InGaZnO$_{4}$ (amorphous), Ga atom (bonded to 5 O at 1.86 to 2.11 Å), pristine structure from quench run 1
functional: r2SCAN with semicore states
remark: such values missed their lab check; a learned potential made the glass
C_Q(⁷¹Ga): -29.0 MHz